## Pd on Ta's site in amorphous Ir45Ta55, mean over sites
r2SCAN results
remark: not checked against measurements; a learned potential made the glass; only 1 site gave a value; sites were chosen for an easy hop of the host's atom
binding energy of the solute–V_Ta pair at neighbouring sites (positive = bound): -0.38 eV
hopping barrier to a neighbouring vacant Ta site: 0.34 eV

## boron in place of an tantalum atom in amorphous Ta75Si25, site-averaged
r2SCAN results
remark: not checked against measurements; a learned potential made the glass; some hops differ from the host atom's; sites were chosen for an easy hop of the host's atom
binding energy of the solute–V_Ta pair at neighbouring sites (positive = bound): 0.00 eV
activation energy of the vacancy hop relative to that of Ta itself (difference in barriers minus vacancy binding): 0.64 eV

## platinum in place of an tantalum atom in amorphous Ta4N, site-averaged
RPBE on r2SCAN geometries results
remark: not checked against measurements; a learned potential made the glass; sites were chosen for an easy hop of the host's atom
binding energy of the solute–V_Ta pair at neighbouring sites (positive = bound): -0.05 eV
hopping barrier to a neighbouring vacant Ta site: 1.28 eV
activation energy of the vacancy hop relative to that of Ta itself (difference in barriers minus vacancy binding): 0.44 eV

## hafnium in place of an tantalum atom in amorphous TaB2, site-averaged
RPBE on r2SCAN geometries results
remark: not checked against measurements; a learned potential made the glass; sites were chosen for an easy hop of the host's atom
binding energy of the solute–V_Ta pair at neighbouring sites (positive = bound): 0.15 eV
hopping barrier to a neighbouring vacant Ta site: 1.78 eV
activation energy of the vacancy hop relative to that of Ta itself (difference in barriers minus vacancy binding): -0.20 eV

## sodium in place of an tantalum atom in amorphous Ru37Ta37N26, site-averaged
PBEsol on r2SCAN geometries results
remark: not checked against measurements; a learned potential made the glass; only 1 site gave a value; sites were chosen for an easy hop of the host's atom
binding energy of the solute–V_Ta pair at neighbouring sites (positive = bound): -0.15 eV
activation energy of the vacancy hop relative to that of Ta itself (difference in barriers minus vacancy binding): -0.71 eV

## zirconium in place of an tantalum atom in amorphous TaB2, site-averaged
PBEsol on r2SCAN geometries results
remark: not checked against measurements; a learned potential made the glass; sites were chosen for an easy hop of the host's atom
binding energy of the solute–V_Ta pair at neighbouring sites (positive = bound): 0.18 eV
hopping barrier to a neighbouring vacant Ta site: 1.81 eV
activation energy of the vacancy hop relative to that of Ta itself (difference in barriers minus vacancy binding): -0.34 eV

## zirconium in place of an tantalum atom in amorphous Ru37Ta37N26, site-averaged
r2SCAN results
remark: not checked against measurements; a learned potential made the glass; only 2 sites gave a value; sites were chosen for an easy hop of the host's atom
binding energy of the solute–V_Ta pair at neighbouring sites (positive = bound): -0.13 eV
hopping barrier to a neighbouring vacant Ta site: 1.09 eV
activation energy of the vacancy hop relative to that of Ta itself (difference in barriers minus vacancy binding): -0.29 eV

## boron in place of an tantalum atom in amorphous Ta40W35Si25, site-averaged
r2SCAN results
remark: not checked against measurements; a learned potential made the glass; some hops differ from the host atom's; only 1 site gave a value; sites were chosen for an easy hop of the host's atom
binding energy of the solute–V_Ta pair at neighbouring sites (positive = bound): -0.16 eV
activation energy of the vacancy hop relative to that of Ta itself (difference in barriers minus vacancy binding): -0.50 eV